Task: estimate the PET-OMAD-S (machine-learned potential) result for bixbyite In2O3 (space group Ia-3) (-2% biaxial strain in the (001) plane).
Answer: E_strain 7.777 meV atom⁻¹ and mean in-plane stress σ∥ (positive = tensile) -4.874 GPa